Simulation summary

V6AgNi (Pm-3) was studied in DFT-r2SCAN, where its density equals 7.356 g/cm³, its mean distance to the nearest neighbour equals 2.368 Å, its lattice constant a equals 4.741 Å and its mean distance from the Ag site to its 12 nearest neighbours equals 2.673 Å.

Within DFT-r2SCAN, TiBiTe2 (#187) is found to have a density of 7.136 g/cm³, a mean distance to the nearest neighbour of 2.864 Å, a lattice constant a of 3.762 Å, a lattice constant c of 9.721 Å and a mean distance from the Te site to its 3 nearest neighbours of 2.773 Å.

infinite-layer CaCuO2 was studied in DFT-PBEsol, where its density equals 4.907 g/cm³, its mean distance to the nearest neighbour equals 2.050 Å, its lattice constant a equals 3.817 Å, its lattice constant c equals 3.149 Å and its mean distance from the Cu site to its first shell of neighbours equals 1.909 Å. In the lab, it shows a = 3.85, c = 3.16 Å (tetragonal).

Within DFT-r2SCAN, SrPtPdZn (R3m) is found to have a density of 8.658 g/cm³, a mean distance to the nearest neighbour of 2.702 Å, a lattice constant a of 4.409 Å, a lattice constant c of 15.53 Å and a mean distance from the Pd site to its 7 nearest neighbours of 2.722 Å.

WNi3 (#194) was studied in DFT-r2SCAN, where its density equals 12.86 g/cm³, its mean distance to the nearest neighbour equals 2.510 Å, its lattice constant a equals 5.036 Å, its lattice constant c equals 4.234 Å and its mean distance from the Ni site to its 12 nearest neighbours equals 2.544 Å.

Within DFT-r2SCAN, Ir6Pb5Ge (#155) is found to have a density of 15.48 g/cm³, a mean distance to the nearest neighbour of 2.609 Å, a lattice constant a of 7.013 Å, a lattice constant c of 17.09 Å, a mean distance from Pb to its 6 nearest neighbours of 2.786 Å and a mean distance from Ge to its 6 nearest neighbours of 2.531 Å.

Mg2CoAg (#123) was studied in DFT-r2SCAN (remark: doubtful: a missing or small moment may come from starting with too little spin, or none), where its density equals 5.761 g/cm³, its mean distance to the nearest neighbour equals 2.672 Å, its lattice constant a equals 3.125 Å, its lattice constant c equals 6.358 Å and its mean distance from the Co site to its 12 nearest neighbours equals 2.786 Å.

Within DFT-PBEsol, KRb3H4Po4 (Imm2) is found to have a density of 4.922 g/cm³, a mean distance to the nearest neighbour of 2.347 Å, a lattice constant a of 5.955 Å, a lattice constant b of 12.80 Å, a lattice constant c of 10.05 Å and a mean distance from the K site to its 4 nearest neighbours of 3.114 Å.

Zn2In (#59) was studied in DFT-PBEsol, where its density equals 7.323 g/cm³, its mean distance to the nearest neighbour equals 2.737 Å, its lattice constant a equals 2.871 Å, its lattice constant b equals 4.055 Å, its lattice constant c equals 9.564 Å and its mean distance from the Zn site to its first shell of neighbours equals 3.048 Å.

CaCu2AgZn2 (#164) was studied in DFT-r2SCAN, where its density equals 6.494 g/cm³, its mean distance to the nearest neighbour equals 2.637 Å, its lattice constant a equals 4.271 Å, its lattice constant c equals 6.567 Å and its mean distance from the Cu site to its 10 nearest neighbours equals 2.782 Å.

Within DFT-r2SCAN, Mg2Y6GaSi3 (I4mm) is found to have a density of 4.298 g/cm³, a mean distance to the nearest neighbour of 3.064 Å, a lattice constant a of 5.234 Å, a lattice constant c of 20.76 Å, a mean distance from Ga to its 8 nearest neighbours of 3.115 Å and a mean distance from Si to its 8 nearest neighbours of 3.080 Å.

BaMgC4 (#65) was studied in DFT-r2SCAN, where its density equals 2.952 g/cm³, its mean distance to the nearest neighbour equals 1.691 Å, its lattice constant a equals 5.695 Å, its lattice constant b equals 7.162 Å, its lattice constant c equals 5.783 Å and its mean distance from the Ba site to its 10 nearest neighbours equals 2.940 Å.

ordered In0.375Ga0.625Sb (#119) was studied in DFT-r2SCAN, where its density equals 5.538 g/cm³, its mean distance to the nearest neighbour equals 2.700 Å, its lattice constant a equals 8.894 Å, its lattice constant c equals 12.64 Å, its mean distance from In to its 4 nearest neighbours equals 2.802 Å and its mean distance from Ga to its 4 nearest neighbours equals 2.685 Å.

Li2MgSnSe4 (I-4) was studied in DFT-r2SCAN, where its density equals 3.799 g/cm³, its mean distance to the nearest neighbour equals 2.550 Å, its lattice constant a equals 5.982 Å, its lattice constant c equals 11.55 Å and its mean distance from the Li site to its 4 nearest neighbours equals 2.566 Å. Experimentally, Li2MgSnSe4 (orthorhombic) has a density of 3.867 g/cm³ (calculated from X-ray cell).

ZnTl2Se4 (P-42m) was studied in DFT-r2SCAN, where its density equals 6.561 g/cm³, its mean distance to the nearest neighbour equals 2.533 Å, its lattice constant a equals 5.926 Å, its lattice constant c equals 5.693 Å and its mean distance from the Tl site to its 4 nearest neighbours equals 2.681 Å.

ScPd4CuGa2 (#123) was studied in DFT-r2SCAN, where its density equals 9.456 g/cm³, its mean distance to the nearest neighbour equals 2.660 Å and its mean distance from the Cu site to its 8 nearest neighbours equals 2.641 Å.